tetragonal RuRh2Pd (space group P4/mmm, #123)
functional: SCAN
theoretical band gap: 0.00 eV